{"compound": "a single Mn adatom at an A step (with a square microfacet) of Ag(111)", "method": "transition-state theory on PBEsol with r²SCAN+rVV10's prefactor", "remark": "the same calculation in r2SCAN+rVV10 missed its lab check on barriers; the adatom is metastable, as it's lower once it enters or rearranges the surface", "hop frequency per pathway for crossing the descending step at 25 °C [s⁻¹]": 8700, "hop frequency per pathway for crossing the descending step at 100 °C [s⁻¹]": 420000, "hop frequency per pathway for crossing the descending step at 250 °C [s⁻¹]": 3.4e+07, "hop frequency per pathway for crossing the descending step at 400 °C [s⁻¹]": 3.9e+08}